Mo1 Se3 Te1 W1 (space group P3m1, no. 156) by optB86b-vdW => theoretical band gap 0.55 eV